First-principles data

(110) NaAgC2 surface (P4/mmm), 7.9 Å thick by TASK => computed E_gap 3.1 eV
Ti6PtGe2 (P-62m) by HSE06 => computed E_gap 0.0 eV
Ni3PtPd3Al (C2/c) by r²SCAN (remark: doubtful) => near-Fermi-level density of states (DOS, window half-width ≈ 0.4 eV) 0.750 states/eV per atom
KZn4P3 (R-3m), (11-20) surface, 6.0 Å film by HSE06 => electron affinity 3.4 eV
CuBSSe (I2_12_12_1), substitutional Br impurity at the S site (Br_S), on 1 of 8 sublattice sites by AM05 => computed largest E_g near the Fermi energy 0.788 eV, computed E_gap (HOMO-LUMO) 0.000 eV
Sr2GaSbP (P2_1/m) by r²SCAN => ΔH_f -1.0 eV per atom
FeCo2Ni2 (I4mm) by PBEsol => volume per atom 11 Å³/atom
(10-10) Cd3S2Se surface (P6_3mc), 3.6 Å thick by HSE12s => electron affinity 3.4 eV
Rb3NaMo2O8 (P-3m1), substitutional W impurity at the Mo site (W_Mo), on 1 of 6 sublattice sites by r²SCAN => cell parameter a 6.131 Å, lattice parameter c 7.890 Å, mean distance between the dopant and its 4 nearest neighbours 1.781 Å, ΔV/V (per-atom volumes) 0.162 %
(010) ZrIr6Al5 surface (Cmmm), 18.8 Å thick by LDA => computed E_gap 0.0 eV
In4GaAs2Sb3 (I-4m2), neutral Ga-on-In antisite (Ga_In) (next to 4 Sb), simulation box of 30 atoms by r²SCAN => average outward breathing displacement of the defect's nearest neighbours -0.138 Å, maximum host-atom displacement 0.140 Å
YSI (Pmmn) by HSE06+D3 => volume per atom 35 Å³/atom
RbSrCl3 (P4/mbm) by PBEsol+D3(BJ) => B_0 28 GPa
PtPd3Bi8 (R-3) by PET-OMAD-S (machine-learned potential) (remark: without LO-TO splitting) => highest optical phonon frequency at Γ 159 cm⁻¹
Ba2AuGa3Ge4 (P-4m2), neutral Au-on-Ga antisite (Au_Ga) (5-fold site), simulation box of 40 atoms by rev-vdW-DF2 => near-Fermi-level density of states (DOS, window half-width ≈ 0.4 eV) 0.338 states/eV per atom
Sr4RhAg2 (C2/m) by MACE-MPA-0 (machine-learned potential) (remark: without LO-TO splitting) => highest optical phonon frequency at Γ 126 cm⁻¹
(10-10) Sr3PdSn3Bi2 surface (P-62m), 7.1 Å thick by r²SCAN => near-Fermi-level density of states (DOS, window half-width ≈ 0.2 eV) 0.239 states/eV per atom
CuAuSn (I4/mmm), (100) surface, 6.1 Å film by HSE06 (remark: doubtful) => near-Fermi-level density of states (DOS, window half-width ≈ 0.2 eV) 0.309 states/eV per atom
(001) RbAu2AsS4 surface (I222), 8.6 Å thick by HSE06 => ionisation energy 6.3 eV
La8SiSb5Bi2 (Ibam), close pair by vdW-DF-cx => near-Fermi-level density of states (DOS, window half-width ≈ 0.4 eV) 0.490 states/eV per atom
MgGeP2 (I-42d), Pt substituting for Ge, 1 in 8 by LDA (remark: doubtful: it includes the strain energy of another functional's geometry) => energy of substitution 1.2 eV
PtTa2S4Se2 (C2/m), ultrathin sheet, 1 layer thick by HSE06+D3(BJ) (remark: doubtful: it includes the strain energy of another functional's geometry) => ΔH_f -0.8 eV per atom
Zr4Se2TeS5 (Cm) by r2SCAN+D3(BJ) => ΔH_f -1.7 eV per atom
InAl3B2P6 (P1), neutral Al vacancy defect (Vac_Al) (site 2 of 3), simulation box of 24 atoms by AM05 => computed E_gap (HOMO-LUMO) 0.000 eV